According to r2SCAN+rVV10, the tetragonal polymorph of Hf0.5Zr0.5O2 (P42/nmc) (in-plane lattice fixed to the polar phase's (011) plane at 0% biaxial strain, most stable orientation of this phase, one Hf16Zr16O64 special quasirandom structure) (remark: this method missed its lab check) has an energy relative to the polar Pca21 film of 58.3 meV per formula unit.
According to r2SCAN on HSE06 geometries, an interstitial cobalt atom in sapphire (Al2O3) (charge +1, spin 1, about S6 symmetry, nucleus: O with 4 Al at 1.85 to 1.98 Å, 4.64 Å from the atom with the most spin, mean of 6 alike) (remark: in a test radical the isotropic part was over 25% off the all-electron value) has an isotropic ¹⁷O hyperfine coupling a of -0.84 MHz and an axial ¹⁷O hyperfine coupling b (A∥ = a + 2b) of -0.19 MHz.
At the rev-vdW-DF2 level, the reaction SiBr2N(CH3)2* → N(CH3)2* + SiBr2* on Mo/Si-terminated tetragonal MoSi2(110) (remark: not checked against measurements) shows a reaction energy (each species adsorbed separately) of -0.17 eV.
At the HSE06 on r2SCAN geometries level, a Ga atom (bonded to 4 O; 2.77 Å from the defect) at interstitial H (charge -1; as a hydroxyl; nearest metals In at 2.6 Å, Ga at 2.7 Å, In at 2.8 Å, Ga at 2.8 Å and In at 2.8 Å) in amorphous mixed oxide of indium, gallium and zinc in the atomic proportions 2:2:1 (remark: such values missed their lab check; a learned potential made the glass; metals trap two of the electrons, and in HSE06 such forms are almost never as stable as charge +1; includes a lasting rearrangement of the glass) shows a quadrupole coupling C_Q of ⁷¹Ga of 14.4 MHz.
According to RPBE on r2SCAN geometries, vacancy-assisted indium migration in NV (P-6m2, hexagonal) (initial In substitution on the N sublattice with an N vacancy, most stable pair places In on a V site, chemical-potential bounds set by the pure elements or zero vacancy formation energy, no other compounds considered) (remark: the same calculation in r2SCAN missed its lab check; a structure wasn't relaxed in its final electronic state; an upper bound; diffusion in real samples may be far faster) has an activation energy of diffusion with equilibrium vacancies (V-rich) of 3.27 eV and an activation energy of diffusion with equilibrium vacancies (N-rich) of 5.21 eV.
At the HISS level, a Si dangling bond (backed by two Si and one Ge, a model of the Pb1 centre) with added Cl near the interface of SiO2 on fully strained Si0.75Ge0.25(001) (a_∥ = a_Si) (1.0 angstroms inside the Si0.75Ge0.25 from interface 1) (remark: one site in one model; shallow levels aren't counted; a lower structure may be missing; its depth differs with its charge) shows a stable charge across the gap of Si0.75Ge0.25 of 0.00 e.
At the rev-vdW-DF2 level, the band of the antisymmetric N-H stretch of NH2 bonded to Si (one mode per cell) at the reacting site before the step N-H* + N-Hf(NH2)3* → (N)2Hf(NH2)2* + NH3 (earlier: HfCl4 binds at N-H and loses Cl as HCl, then NH3 replaces the grafted group's Cl with NH2, releasing HCl (three times)) on β-Si3N4(0001) with NH2 and NH coverages of 6.0 and 6.0 nm⁻² (in-plane cell area of 1.5 nm²) (remark: such values missed their lab check in r2SCAN+rVV10) shows a harmonic wavenumber of 3467 cm-1.
At the r2SCAN-D4/SMD//B3LYP-D4 with no outer waters level, the aqueous complex-formation reaction Sn(H3SiO4)(H2O)4⁺ + H3SiO4⁻ = Sn(H3SiO4)2(H2O)2⁰ + 2 H2O (ligand, in any protonation state: silicate) (remark: the same calculation in ωB97M-V/SMD missed its lab check; the method's mean absolute error on like measurements is 10.1 log units) shows a log10 of the binding constant at 25 °C of 16.0.
At the HSE06 on r2SCAN geometries level, an extra Ir atom in amorphous Y2Si2O7 (charge -1, Fermi level at mid-gap, mean over cells' lowest sites) (remark: not checked against measurements; a learned potential made the glass; the glass settled further in some cells) shows a solution energy (against a free Ir atom) of -1.65 eV.
According to r2SCAN+rVV10, a wurtzite Al0.67Sc0.33N(0001) film sandwiched between Ti-terminated TiN(111) electrodes under short-circuit conditions (8 cation planes thick, ordered alloy with zigzag chains of the rarer cation, rock-salt TiN strained to fit the film, abrupt single-domain model, with Sc in place of all the outermost cations at its top interface, polarized toward the top interface) (remark: not checked against measurements) has a mean out-of-plane polar cation-anion offset in the bulk of 0.50 Å.
According to DFT-r2SCAN, an O atom (neighbours In at 2.15 Å (which has 6 O), In at 2.16 Å (5 O), In at 2.19 Å (5 O), In at 2.33 Å (4 O); 2.47 Å from the defect) at an O vacancy holding two H (charge 0; as two H on metals; the missing O was bonded to 4 In; nearest metals In at 2.0 Å, In at 2.2 Å, In at 2.3 Å, In at 2.4 Å and In at 3.3 Å) in In2O3 in the amorphous state (remark: such values missed their lab check; a learned potential made the glass) has a quadrupole coupling C_Q of ¹⁷O of 2.47 MHz and a field-gradient asymmetry η of 0.42.
At the transition-state theory on RPBE with PBEsol's prefactor level, Au/Rh(111) (single adatom, 1.5% biaxial compression) (remark: not checked against measurements; only a scale, as the barrier is under 3 kT) shows a rate per path of hopping in the easiest direction (250 °C) of 1.2e+11 s⁻¹ and a rate per path of hopping in the easiest direction (400 °C) of 2e+11 s⁻¹.
According to G0W0@ωB97X-D3(BJ)//ωB97X-D3(BJ), gaseous OsBr2 (name: osmium dibromide) (remark: not checked against measurements) has a binding energy of occupied level 1 (counted from the highest, with levels of like energy grouped) of 8.9 eV, a binding energy of occupied level 2 (counted from the highest, with levels of like energy grouped) of 9.8 eV, a binding energy of occupied level 3 (counted from the highest, with levels of like energy grouped) of 10.9 eV, a binding energy of occupied level 4 (counted from the highest, with levels of like energy grouped) of 10.9 eV, a binding energy of occupied level 5 (counted from the highest, with levels of like energy grouped) of 11.5 eV and a binding energy of occupied level 6 (counted from the highest, with levels of like energy grouped) of 11.7 eV.
At the HSE06 ΔSCF on r2SCAN geometries level, the O atom (of those within 4 Å) whose 1s level changes most at an O vacancy (charge +2) in amorphous In-Ga-Zn oxide (In:Ga:Zn = 3:1:1) (remark: not checked against measurements; a learned potential made the glass; without the cell's charged background, about 0.2 eV higher per unit of positive charge; some sites aren't minima in HSE06; some sites include a lasting rearrangement of the glass) shows a core-level O 1s binding-energy shift (relative to its element's mean in the defect-free film, mean over 34 sites) of 0.53 eV, a core-level O 1s binding-energy shift (relative to its element's mean in the defect-free film, lowest of 34 sites) of -0.34 eV, a core-level O 1s binding-energy shift (relative to its element's mean in the defect-free film, highest of 34 sites) of 1.56 eV, a core-level O 1s binding-energy shift (relative to its element's mean in the defect-free film, mean over the 5 sites where it's bonded to 2 In, 1 Ga and 1 Zn) of 0.72 eV and a core-level O 1s binding-energy shift (relative to its element's mean in the defect-free film, mean over the 4 sites where it's bonded to 3 In) of 0.20 eV.
At the DFT-r2SCAN level, Ag_Ti in a-TiB2 (mean across local environments, one per site) (remark: not checked against measurements; a learned potential made the glass) shows a substitution energy (against bulk Ag and bulk Ti) of 3.56 eV.
According to optB86b-vdW, a heterostructure of monolayer HfS2 on polar monolayer CuInP2S6 (commensurate √3×√3/1×1 stack, 30° relative rotation, matching strain applied to the polar layer, its dipole moment directed towards HfS2, which faces its copper side) (remark: not checked against measurements; this method probably binds layers somewhat too strongly) has an interlayer binding energy of 21.98 meV/Å².
At the HSE06 on r2SCAN geometries level, a Ga atom (bonded to 4 O at 1.83 to 1.89 Å) (the higher in coupling of 2 such) in amorphous mixed oxide of indium, gallium and zinc in the atomic proportions 2:3:1 (quenched structure 7, no defects) (remark: such values missed their lab check; a learned potential made the glass) shows a quadrupole coupling C_Q of ⁷¹Ga of 21.5 MHz.
According to DFT-r2SCAN, Pt diffusion along the coincidence-site-lattice interface between Cu(111) and β-Si3N4(0001) (9:1 surface unit cells, twist angle 0°, in-plane strain in Si3N4 of -0.3% and -0.3%) (remark: this method missed its lab check; an idealized interface) has a segregation energy from its most stable site in bulk Cu (negative if bound) of -0.17 eV.
According to r2SCAN-D4/SMD//B3LYP-D4 with no outer waters, the reaction [TiO(H2O)5]²⁺ + C2H8O7P2 ⇌ [Ti(C2H8O7P2)(OH)2(H2O)2]²⁺ + 2 H2O in aqueous solution (ligand, in any protonation state: 1-hydroxyethane-1,1-diphosphonate) (remark: not checked against measurements, and ωB97M-V/SMD's mean absolute error on binding constants is 9.3 log units) has a log10 of the equilibrium constant at 25 °C of 3.6.
At the r2SCAN ΔSCF on r2SCAN+rVV10 geometries level, a surface Hf atom (bonded to 6 O, and to O of the adsorbate; 1.1 Å below the adsorbate-free surface's top heavy atom) beside intact adsorbed Si(OEt)4 on clean m-HfO2(001) (adsorbate coverage of 0.95 per nm²) (remark: its lab check passed, but had no case like this; the surface is metastable, as it has a lower form; partly dissociated, with a bond stretched by over 18%; its calibration, in a metal, may not carry over; at best metastable, as a reacted form is lower; less sure for a transition metal in a compound) shows a core-level Hf 4f7/2 binding energy (from the vacuum level of the adsorbate-free surface, calibrated to one measured line) of 22.45 eV.
At the DD-PBE0 on HSE06 geometries level, Tc on Ti's site in tetragonal SrTiO3 (I4/mcm) (charge +1, spin 1, about C1 symmetry, nucleus: Ti with 6 O at 1.89 to 2.01 Å, 3.91 Å from the atom with the most spin) (remark: hardly checked against measurements for such a metal; some of the distortion may be the host's own) shows an isotropic ⁴⁷Ti hyperfine coupling a of 1.06 MHz and an axial ⁴⁷Ti hyperfine coupling b (A∥ = a + 2b) of -0.07 MHz.
At the DFT-r2SCAN level, a substitutional copper impurity at the zinc site complexed with a substitutional nitrogen impurity at the oxygen site in wurtzite OZn (P63mc, hexagonal) (lowest-energy structure taken separately for each charge) (remark: not checked against measurements) shows a lowest principal value of the elastic dipole (positive if it expands the crystal) (charge 0) of -2.2 eV, a middle principal value of the elastic dipole (positive if it expands the crystal) (charge 0) of -1.3 eV and a highest principal value of the elastic dipole (positive if it expands the crystal) (charge 0) of 1.0 eV.
According to ωB97X-D3(BJ), the product complex of the gas-phase protolysis Ru(Me-amd)2(CO)2 + CH3OH → Ru(Me-amd)(CH3O)(CO)2 + HMe-amd (singlet; HMe-amd: N,N'-dimethylacetamidine, Me-amd: N,N'-dimethylacetamidinate) has a H-N distance (bond that the reaction forms) of 1.06 Å and a H-N Mayer bond order (bond that the reaction forms) of 0.83.
According to RPBE on rescaled r2SCAN geometries, a substrate-free layer, 2.06 nm thick, parallel to the (0001) plane of Al3Pd2 (P-3m1, trigonal) (20-atomic-layer slab, both surfaces Al-terminated, unrelaxed spacing of 1.02 Å to the subsurface Pd layer, T = 300 K, transport along [11-20]) (remark: not checked against measurements) has a ballistic conductance per width of 13.8 G₀/nm, a ballistic conductance per cross-sectional area of 0.512 ×10¹⁵ S/m², a ratio to the bulk's ballistic conductance per area of 0.938 and a ratio to the bulk's conductivity (at the same constant relaxation time) of 0.954.